{"formula": "PtSnMoS6", "sg": "P312", "case": "sheet, 2 layers", "xc": "DFT-HSE06", "remark": "doubtful: the cells may differ in a second way, such as a distortion that only some of them made, so their differences needn't come from the stated change", "ionization potential [eV]": 5.88}
{"formula": "In4AlPAs4 (100) surface", "sg": "I-4m2", "case": "4.2 Å slab", "xc": "DFT-r2SCAN", "ionization potential [eV]": 5.42}
{"formula": "AgHg2AlSe4 (100) surface", "sg": "I-42m", "case": "9.0 Å slab", "xc": "rMS-RPBEl", "ionization potential [eV]": 5.83}
{"formula": "Li4BaAs2 (11-20) surface", "sg": "R-3m", "case": "11.1 Å slab", "xc": "rev-vdW-DF2", "ionization potential [eV]": 3.85}
{"formula": "In3Ga2P2As3 (010) surface", "sg": "Cm", "case": "6.2 Å slab", "xc": "DFT-PBEsol", "ionization potential [eV]": 5.06}
{"formula": "In2BP3 (100) surface", "sg": "I-4m2", "case": "7.5 Å slab", "xc": "mTASK", "ionization potential [eV]": 4.54}
{"formula": "LaAgO", "sg": "P4/nmm", "case": "(100) surface, 12.0 Å film", "xc": "DFT (LDA)", "ionization potential [eV]": 2.56}
{"formula": "CdZn2SSe2 (100) surface", "sg": "I-4m2", "case": "6.0 Å slab", "xc": "DFT-PBEsol", "ionization potential [eV]": 5.56}